| compound | space group | system | functional | remark | result |
|---|---|---|---|---|---|
| Hf$_{4}$N$_{3}$Si | P6$_{3}$/mmc | neutral missing hafnium atom (6-fold site), 48-atom cell, from the pure elements | r²SCAN | doubtful | formation energy 1.6 eV |
| (010)-oriented Co$_{2}$Ni$_{4}$Pt surface | Imm2 | 7.0 Å film | PET-OMat-S (machine-learned potential) | - | surface energy γ 2.3 J/m² |
| ordered Mg$_{2}$In$_{2.5}$Ga$_{0.5}$ | P-1 | neutral missing indium atom (next to 1 Ga, 4 In and 7 Mg), 30-atom cell | HSE | - | electronic DOS in a window of about ±0.4 eV centered on the Fermi energy 0.348 states/eV per atom |
| BaO$_{8}$P$_{2}$Ti | P-3 | - | GGA-PBEsol | - | mean atomic volume 13 Å^3/atom |
| (100)-oriented Ag$_{2}$GeHgTe$_{4}$ surface | I-42m | 12.7 Å film | r²SCAN | - | mean nearest-neighbour distance 2.650 angstrom; separation of the film's two opposite outermost atomic planes 12.88 angstrom; shortest interatomic distance 2.536 angstrom |
| LiSbS | P21/m | (010) surface, 19.6 Å film | HISS+SOC | doubtful | vacuum work function 4.5 eV |
| BeAg2SiSe4 | I-4 | - | PET-OMat-S (machine-learned potential) | - | elastic constant C$_{44}$ 22.41 GPa; Poisson's ratio (Voigt–Reuss–Hill average) 0.341 |
| (11-20)-oriented Co$_{2}$GeMn$_{2}$Si surface | P-6m2 | 6.0 Å film | HSE | doubtful: the k-mesh, or the interpolation on it, may be too coarse | vacuum work function 4.5 eV |